Compound & Space group & System & Theory & Mean outward shift of the defect site's first shell of neighbours [Å] & Largest shift of a host atom [Å] \\
\hline
Fe3CoB4 & Amm2 & neutral B vacancy (site 1 of 3), 24-atom cell & PBEsol & -0.022 & 0.049 \\
GeSi8C3 & P3m1 & neutral C vacancy (site 1 of 3), 36-atom cell & PBEsol & -0.225 & 1.452 \\
orthorhombic HfTiSi$_4$ & F222 & neutral Si vacancy (14-fold site), 36-atom supercell & PBEsol & -0.028 & 0.276 \\
trigonal Sc$_2$MnGeTe$_5$ & P3m1 & neutral Mn vacancy, 36-atom supercell & rev-vdW-DF2 & -0.005 & 0.253 \\
rutile tin(IV) oxide & - & neutral O vacancy, 24-atom supercell & PBE & -0.045 & 0.075 \\
tetragonal Al$_2$AsSb & P$\bar{4}$m2 & neutral Al vacancy, 32-atom supercell & PBEsol & -0.308 & 0.518 \\
tetragonal PdCu$_3$ & P4/mmm & neutral Cu vacancy (site 1 of 2), biaxial ε$_∥$ = -2% on (001), 32 atoms/cell & PBEsol & -0.020 & 0.054 \\
hexagonal Si$_5$C & P$\bar{6}$m2 & neutral C vacancy, 36-atom supercell & r²SCAN & -0.230 & 1.582 \\
InGa2AlAs4 & Pm & neutral As vacancy (next to 3 Ga and 1 In), 32-atom cell & PBE & -0.181 & 0.954 \\
orthorhombic NbVN$_2$ & Pmma & neutral Nb-on-vanadium antisite, 32-atom supercell & PBE & 0.043 & 0.044 \\
tetragonal Cu$_2$ZnHfS$_4$ & I$\bar{4}$ & neutral Zn-on-Hf antisite, 32-atom supercell & PBEsol & -0.075 & 0.105 \\
orthorhombic Mg$_6$As$_2$BiSb & Fmm2 & neutral Mg vacancy (10-fold site), 30-atom supercell & PBE & -0.044 & 0.486 \\
monoclinic Hf$_3$Zr$_2$N$_5$ & C2/m & neutral Zr vacancy, 30-atom supercell & r²SCAN & 0.057 & 0.081 \\
InGaAl2N4 (indium gallium aluminum nitride) & Pmm2 & neutral missing Ga atom, simulation box of 32 atoms & PBEsol & 0.184 & 0.229 \\
trigonal WSeTe & P$\bar{3}$m1 & neutral Se-on-W antisite, 24-atom supercell & rev-vdW-DF2 & 0.161 & 0.348 \\
SnSiO4 & Cmmm & neutral Sn-on-Si antisite, 24-atom cell & PBE & 0.184 & 0.216 \\
tetragonal HfCoNiSi$_2$ & I$\bar{4}$m2 & neutral Ni-on-Si antisite, 25-atom supercell & PBEsol & -0.013 & 0.043 \\
trigonal SiGe$_7$ & P3m1 & neutral Ge vacancy (site 3 of 7), 72-atom supercell & PBEsol & -0.387 & 0.402 \\
CdZnSiO4 & I212121 & neutral Si-on-Cd antisite, 28-atom cell & PBEsol & -0.400 & 0.608 \\
B6P & R-3m & neutral B vacancy (next to 5 B and 1 P), 28-atom cell & PBE & 0.024 & 0.106 \\
orthorhombic Li$_3$Mg$_3$Ag$_2$ & Amm2 & neutral Mg vacancy (site 2 of 2), 32-atom supercell & PBEsol & -0.095 & 0.507 \\
monoclinic Ga$_5$AlP$_2$As$_4$ & Pm & neutral P-on-As antisite (site 3 of 4), 24-atom supercell & PBEsol & -0.056 & 0.067 \\
cubic Li$_2$AgIn & F$\bar{4}$3m & neutral Li-on-In antisite, 32-atom supercell & r²SCAN & -0.035 & 0.083 \\
MoGe2 & Pnma & neutral Mo vacancy, 24-atom cell & PBE & -0.026 & 0.276 \\